DFT results

β-Si3N4(0001) surface terminated with 6.0 Si-H and 6.0 NH groups per nm², reaction Si-H* + BuSH → Si-SBu* + H2 (BuSH = butanethiol), in-plane cell area 1.50 nm², pressure of the gas 10 Pa by transition-state theory on rev-vdW-DF2//r²SCAN+rVV10 (remark: this method missed its lab check on sticking probabilities) => Arrhenius activation energy of the reaction from the adsorbed state (250 °C) 1.93 eV, log10 of the rate constant of the reaction from the adsorbed state in s⁻¹ (250 °C) -6.9, log10 of the reverse rate constant in s⁻¹ (250 °C) -10.9, log10 of the reaction probability per collision (250 °C) -19.6
the aqueous cleavage of the Si-N bond of Si(NH2)2-NH in the ring Si(NH2)2NH(SiH2NH)2 (a cluster model of silicon nitride) by HF with H3O⁺, 3 further explicit waters, etchant at 1 mol/L, its parts already together, an alternative to the lowest path found, associative path by ωB97M-V/C-PCM//B3LYP-D4 (remark: this method missed its lab check; ωB97M-V's Si-N barriers are far below those from measured etch rates) => Gibbs energy barrier at 25 °C (largest rise from the reactants or any minimum reached first) 43.7 kJ/mol
breaking of the silicon-hydrogen bond in SiH(GeH3)2-H (a molecular model of SiGe) by the F⁻ ion in water, plus 3 explicit H2O, etchant conc. 1 M, proceeding associatively by ωB97M-V/C-PCM//B3LYP-D4 (remark: this method missed its lab check) => Gibbs energy of the reactant complex relative to the separated reactants (25 °C) 45.4 kJ/mol, Gibbs energy of the first transition state relative to the separated reactants (Si-F forms, 25 °C) 46.0 kJ/mol, Gibbs energy of the intermediate relative to the separated reactants (adduct, 25 °C) 37.6 kJ/mol, Gibbs energy of the second transition state relative to the separated reactants (Si-H breaks and H transfer, 25 °C) 119.6 kJ/mol, Gibbs energy of the product complex relative to the separated reactants (25 °C) -29.4 kJ/mol
amorphous SiO2 containing one OH for every six silicon atoms (simulated as Si36O75H6), reaction Si-OH + NH3 → Si-NH2 + H2O of one molecule with one Si-OH bond, one site selected for low TS energy, d(Si–O) = 1.61 Å, ∠Si–O–H = 125°, attacked Si with 4 O neighbors, leaving O with 1 H and 1 Si by r²SCAN on r²SCAN+rVV10 geometries (remark: not checked against measurements; the glass is a bond-switching model; other bonds change too) => energy of the molecule beside the bond before it reacts (relative to the free gas and the empty glass) -0.08 eV
Rh (space group Fm-3m), tensile axis ∥ [100], all other σ_ij = 0 by DFT-PBEsol => true tensile stress (at 1% tensile strain) 3.45 GPa, true tensile stress (at 2.5% tensile strain) 8.42 GPa, true tensile stress (at 5% tensile strain) 16.1 GPa, true tensile stress (at 7.5% tensile strain) 22.8 GPa, true tensile stress (at 10% tensile strain) 28.2 GPa
MgO, Sb atom occupying a Mg lattice site by DFT-r2SCAN => Bader charge of the Sb atom (defect charge +3) 3.04 e, Bader charge of the Sb atom (defect charge +1) 1.87 e, Bader charge of the Sb atom (defect charge 0) 1.21 e, Bader charge of the Sb atom (defect charge -1) 0.55 e
gaseous TaCl by ωB97M(2)//PBE0-D3(BJ) (remark: spin-orbit coupling is treated only roughly; a ground state's spin is unsure; the program warned about an electronic state) => energy of the quintet relative to the triplet 10.8 kJ/mol, energy of the broken-symmetry singlet relative to the triplet 31.2 kJ/mol
Si0.5Ge0.5(100)-(2×1) surface, each dimer atom capped by one H, etch step (*Ge)(*GeH)(*Si)SiH + HF(g) → (*Ge)(*Si)SiHF + *GeH2 (HF breaking the Si-Ge dimer bond), reactant-state bonds at one Si centre: r(Si–H) = 1.49 Å, r(Si–Si) = 2.36 Å, r(Si–Ge) = 2.40/2.45 Å, cell area = 1.22 nm² by r²SCAN+rVV10 (remark: one random arrangement of the alloy) => length of the new Si-F bond in the product 1.61 Å, length of the new Ge-H bond in the product 1.53 Å